aqueous-phase Si-H cleavage reaction between NH$_3$ and the SiH(SiH$_3$)$_2$-H cluster representing silicon, 3 further explicit waters, etchant at 1 mol/L, direct path with no adduct; ωB97M-V/C-PCM//B3LYP-D4 (remark: this method missed its lab check; no saddle was found, so a constrained structure stands in for it); G(TS1) − G(separated reactants) for Si-N formation and Si-H cleavage at 25 °C 167.4 kJ/mol
La-doped monoclinic ZrO$_2$ (P21/c) with La on 6.25% of cation sites and charge-compensating vacancies on 1.56% of O sites, stress-free, one quasi-random Zr30La2O63 cell; DFT-LDA (remark: not checked against measurements); average high-frequency dielectric constant ε$_∞$ 5.28
gas-phase reaction e + Sc(SH) → SH⁺ + Sc + 2e; CCSD(T)//ωB97X-D3(BJ) (remark: not checked against measurements; a ground state's spin is unsure); thermochemical threshold at 0 K 13.53 eV
tetragonal WSi$_2$ in #139, C11b structure, in shear on (010) along [100], other stresses relaxed; r2SCAN meta-GGA; strain perpendicular to the slip plane at a shear strain of 1.4% 0.0 %; strain perpendicular to the slip plane at a shear strain of 3.5% 0.1 %; strain perpendicular to the slip plane at a shear strain of 7% 0.4 %; strain perpendicular to the slip plane at a shear strain of 10.5% 1.0 %; strain perpendicular to the slip plane at a shear strain of 14% 1.8 %
HCOOH adsorbed at the hydroxylated (111) facet of bixbyite-structured Y$_2$O$_3$ bearing 3.1 bridging OH groups per nm², coverage 0.52 per nm², intact; ωB97M-V//r2SCAN+rVV10 (remark: not checked against measurements; at best metastable, as a reacted form is lower in r2SCAN+rVV10); adsorption energy E$_{ads}$ (negative = exothermic) -1.51 eV
cubic Al in #225, cleavage fracture along a (111) sheet of H_i defects, 3.63 H per nm² or 1 per 4 primitive cells of the plane, neutral cell, cut between atomic planes 2.30 Å apart; PBEsol on rescaled r2SCAN geometries (remark: not checked against measurements); W$_{sep}$(with H) − W$_{sep}$(pure) per H atom for rigid cleavage -0.45 eV; σ$_{max}$ of the rigid traction–separation curve (estimated at the r²SCAN peak position) 10.7 GPa; relative change in maximum cleavage stress with respect to the pristine crystal, estimated at the separation where the r²SCAN traction peaks -12.0 %
amorphous In-Zn oxide (In:Zn = 2:1), O atom (bonded to 2 In and 1 Zn at 1.97 to 2.21 Å), defect-free, quenched sample 2; HSE06 on r2SCAN geometries (remark: such values missed their lab check; a learned potential made the glass); ¹⁷O quadrupolar coupling constant C_Q 2.59 MHz
clean copper (111) surface, ordered monolayer of the carboxylic acid C7HF5O2 (R-COOH → RCOO* + ½ H2, R = pentafluorophenyl), 3.04 molecules per nm², 1 per cell; BEEF-vdW on rev-vdW-DF2 geometries (remark: this kind of calculation missed its lab check; such changes were mostly too negative); coating-induced work function change 0.21 eV
C in place of one Rh atom 0.5 Å below the Si-terminated MnP-type RhSi(011) surface, axes b < a < c, C relaxes off the site; BEEF-vdW on rescaled rev-vdW-DF2 geometries (remark: the same calculation in rev-vdW-DF2 missed its lab check on pure metals; reference state: a whole plane shifted sideways, so it may depend on the slab's size); solute segregation energy (zero at the corresponding site 3.3 Å deep, negative where this site is more stable) -0.13 eV
N_O in a-InGaZnO$_4$ (cooling rate 3 K/ps), at an O site originally bonded to In at 2.06 Å, In at 2.09 Å, In at 2.10 Å; DD-PBE0 (remark: a learned potential made the glass; not checked against measurements, and a related check on crystals missed; one site in one model); energy change on filling the oxygen vacancy from ½N$_2$ (charge 0 before and -1 after, Fermi level at the conduction band edge, negative if favourable) 0.47 eV; energy change on filling the oxygen vacancy from ½N$_2$ (charge +2 before and -1 after, Fermi level at the conduction band edge, negative if favourable) -1.15 eV
loss of one N atom from adsorbed NH$_2$N to the Ru(10$\bar{1}$1) surface, leaving NH$_2$* and N*; rev-vdW-DF2 (remark: not checked against measurements); energy of reaction with all species adsorbed separately -1.78 eV
4H-SiC in P63mc, vacancy of Si next to interstitial F, 4H polytype, charge 0, spin 3/2, on the hexagonal site of Si, about Cs symmetry, nucleus: C with 4 Si at 1.87 to 1.89 Å, 2.87 Å from the atom with the most spin, mean of 3 alike; HSE06 hybrid DFT (remark: a state with opposed spins is lower; not HSE06's ground state); smallest-magnitude principal value of the ¹³C hyperfine tensor 4.90 MHz; middle principal component of the carbon-13 HFC tensor (ordered by magnitude) 4.99 MHz; ¹³C hyperfine principal value A$_{zz}$ (largest in magnitude) 8.92 MHz; core polarisation term of the ¹³C isotropic HFCC -1.19 MHz